Calculated properties

GGA-PBEsol predicts that SrRuFeGe2 in #119 has a cell volume per atom of 18.0 Å3/atom.